Simulation summary

Within DFT (r2SCAN), BaCdO2(102) (space group No. 62) is found to have a surface energy of 0.83 J/m2. Within r2SCAN+rVV10, the (11-22) surface of hcp Hf (space group P63/mmc) is found to have a surface energy of 2.40 J/m2. The (20-1) surface of PbTi2O6 (space group C2/m) was studied in DFT (r2SCAN), where its surface energy equals 0.94 J/m2. Within r2SCAN+rVV10, a (011) slab of Ba2Si (dibarium silicide) (space group No. 62) is found to have a surface energy of 0.61 J/m2.